- ScAg5Zn6 (space group Immm, #71): DFT (r2SCAN) (remark: metallic, and in good metals electrons carry most of the heat) B/G 3.92, compressional wave velocity 3.93 km/s, transverse sound velocity 1.71 km/s, average elastic wave velocity v_m 1.93 km/s, θ_D 228 K, theoretical minimum κ_L 0.64 W m⁻¹ K⁻¹
- Ta3Ni4 (space group I4/mmm, #139): DFT (r2SCAN) (remark: metallic, and in good metals electrons carry most of the heat) B/G 2.56, compressional wave velocity 5.10 km/s, transverse sound velocity 2.59 km/s, average elastic wave velocity v_m 2.90 km/s, θ_D 361 K, theoretical minimum κ_L 1.0 W m⁻¹ K⁻¹